| compound | system | functional | remark | reverse barrier from the adsorbed products [eV] |
|---|---|---|---|---|
| hydroxylated α-Al$_{2}$O$_{3}$(0001) slab carrying 15.3 bridging OH groups per square nanometre | reaction O-H* + O-AlH2(NEtMe2)* → (O)2AlH(NEtMe2)* + H2 (later ligand exchange; following O-H* + AlH3(NEtMe2) → O-AlH2(NEtMe2)* + H2; the grafted Al is bonded to one O and one OH of the surface), 1.37 nm² cell | RPBE//r²SCAN+rVV10 | r2SCAN+rVV10 missed its lab check on barriers; the product probably has a lower form | 1.21 |